DFT results

With HSE06, we obtain for Mg2Ga2Al3 (C2/m) (remark: doubtful: it includes the strain energy of another functional's geometry) a formation enthalpy of -0.1 eV atom⁻¹. With PET-MAD-S 1.6 (machine-learned potential), we obtain for Ba3Pd2Ga2 (Immm) a formation enthalpy of -0.6 eV atom⁻¹. Calculations on K2InGaTe4 (I-4) with SevenNet-0 (machine-learned potential) yield a formation enthalpy of -0.7 eV atom⁻¹. With r2SCAN, we obtain for BiSb3Te6 (P2_1/m) (remark: doubtful: it includes the strain energy of another functional's geometry) a formation enthalpy of -0.1 eV atom⁻¹. Calculations on NbPtSi (Pnma) with BEEF-vdW (remark: doubtful: it includes the strain energy of another functional's geometry) yield a formation enthalpy of -0.8 eV atom⁻¹. Calculations on InAu3Sn (Pmmn) with PET-OMat-S (machine-learned potential) yield a formation enthalpy of -0.2 eV atom⁻¹. With r2SCAN, we obtain for Rb3CrF6 (Fm-3m) a formation enthalpy of -3.1 eV atom⁻¹. Calculations on La2TaN3O (Immm) with r²SCAN+rVV10 yield a formation enthalpy of -2.1 eV atom⁻¹. Calculations on Ti2NbSi6 (C222) with r2SCAN yield a formation enthalpy of -0.5 eV atom⁻¹. With HSE06, we obtain for HfSnPtS6 (P312) (remark: doubtful: it includes the strain energy of another functional's geometry) a formation enthalpy of -0.8 eV atom⁻¹. Calculations on Hf4Mn2FeCo5 (C2/m) with MACE-MPA-0 (machine-learned potential) yield a formation enthalpy of -0.4 eV atom⁻¹. With PBEsol, we obtain for Mg2ScSn3 (Cmmm) a formation enthalpy of -0.4 eV atom⁻¹. Calculations on MnP-type rhodium monoarsenide with LDA (remark: doubtful: it includes the strain energy of another functional's geometry) yield a formation enthalpy of -0.5 eV atom⁻¹. Calculations on TaWMo2 (Immm) with TM (remark: doubtful: it includes the strain energy of another functional's geometry) yield a formation enthalpy of -0.1 eV atom⁻¹. Calculations on TiIrZn2 (F-43m) with optB88-vdW (remark: doubtful: it includes the strain energy of another functional's geometry) yield a formation enthalpy of -0.4 eV atom⁻¹. With r2SCAN, we obtain for Ti6C3N2 (C2/m) a formation enthalpy of -1.4 eV atom⁻¹. With MACE-MPA-0 (machine-learned potential), we obtain for LaCu2AsP (Cmcm) a formation enthalpy of -0.7 eV atom⁻¹. Calculations on Mn2CrGeN (I4/mcm) with PBEsol (remark: doubtful) yield a formation enthalpy of -0.4 eV atom⁻¹. With PBEsol, we obtain for IrRh2Al4 (Cmmm) a formation enthalpy of -0.9 eV atom⁻¹. Calculations on BiF2Cl (Cmcm) with vdW-DF3-opt1 (remark: doubtful: it includes the strain energy of another functional's geometry) yield a formation enthalpy of -2.1 eV atom⁻¹. With r²SCAN+rVV10, we obtain for TaCo5 (Cmmm) a formation enthalpy of 0.0 eV atom⁻¹. Calculations on Sc4InAl3N8 (R3m) with MACE-MPA-0 (machine-learned potential) yield a formation enthalpy of -1.3 eV atom⁻¹. With LDA, we obtain for V3C (Pnma) (remark: doubtful: it includes the strain energy of another functional's geometry) a formation enthalpy of -0.4 eV atom⁻¹. With PET-OMat-S (machine-learned potential), we obtain for Ag3Br4Cl (Cm) a formation enthalpy of -0.5 eV atom⁻¹.